Computed values

SrPd2ZnAl in I-4m2, (100) surface, 8.3 Å film by r2SCAN -> work function 3.7 eV
hexagonal Zr2NiAsP in P6_3/mmc, #194, (11-20)-oriented surface, thickness t = 7.6 Å by r2SCAN+rVV10 -> work function 4.1 eV
tetragonal MoRh2Cu in I4/mmm, #139, (100)-oriented surface, thickness t = 5.8 Å by PBEsol -> work function 4.9 eV
Ti6CuTe2, (10-10)-cut slab, film thickness ~12 Å, plane indexed on the ordered lattice, Hf replacing the outermost Ti atoms by PBEsol -> work function 3.8 eV
orthorhombic LaFe2C2 in Fddd, #70, (010)-oriented surface, thickness t = 8.5 Å by PBEsol -> work function 3.4 eV
monoclinic Ag8In2Sn in C2/m, #12, (001)-oriented surface, thickness t = 12.7 Å by LDA -> work function 4.5 eV
tetragonal Ti5WCo4 in P4/mmm, #123, (110)-oriented surface, thickness t = 6.4 Å by PBEsol -> work function 4.4 eV
EuAgSeF, (101)-cut slab, around 11 Å in thickness by r2SCAN (remark: doubtful) -> work function 3.7 eV
tetragonal TiFe2Al5 in I4/mmm, #139, (100)-oriented surface, thickness t = 9.8 Å by PBEsol -> work function 4.6 eV
trigonal Fe2Rh3Cu in P-3m1, #164, (10-10)-oriented surface, thickness t = 7.2 Å by HSE06 (remark: doubtful: the cells may differ in a second way, such as a distortion that only some of them made, so their differences needn't come from the stated change) -> work function 4.6 eV
hexagonal Zr3Ru2NiGa3 in P-62m, #189, (10-10)-oriented surface, thickness t = 6.1 Å by PBEsol -> work function 3.8 eV
W5Mo7 in C2/m, (100) surface, 20.0 Å film by HSE12 -> work function 4.7 eV
orthorhombic Pt2PdB in Cmcm, #63, (100)-oriented surface, thickness t = 6.7 Å by LDA -> work function 5.3 eV
tetragonal Y5Ir4In in P4/mmm, #123, (110)-oriented surface, thickness t = 9.4 Å by r2SCAN+SOC -> work function 3.6 eV
tetragonal Sr3YZn4 in P4/mmm, #123, (110)-oriented surface, thickness t = 10.6 Å by PBEsol -> work function 2.9 eV
trigonal Mg4Rh2Ag3 in P-3m1, #164, (10-10)-oriented surface, thickness t = 7.7 Å by r2SCAN -> work function 3.9 eV
tetragonal W4Mn in I4/m, #87, (100)-oriented surface, thickness t = 10.3 Å by PBEsol (remark: doubtful) -> work function 4.2 eV
tetragonal ordered Ti2Ge0.5Si0.5 in P4/mcc, #124, (101)-oriented surface, thickness t = 7.7 Å by HSE06 -> work function 3.6 eV
Co3CuAl4 in P4/mmm, (110) surface, 8.0 Å film by LDA -> work function 5.0 eV
tetragonal Fe5Pt4Pd in P4/mmm, #123, (110)-oriented surface, thickness t = 3.8 Å by r2SCAN -> work function 4.8 eV
tetragonal La2Pt2Au in P4/mbm, #127, (101)-oriented surface, thickness t = 12.1 Å by vdW-DF2 -> work function 3.3 eV
monoclinic CoNiInSb in P2_1, #4, (100)-oriented surface, thickness t = 19.4 Å by PBEsol -> work function 4.4 eV
tetragonal LaRhP in I4_1md, #109, (110)-oriented surface, thickness t = 7.2 Å by r2SCAN+SOC -> work function 3.4 eV
tetragonal CrGeO4 in I4_1md, #109, (110)-oriented surface, thickness t = 8.8 Å by r2SCAN+rVV10 -> work function 7.1 eV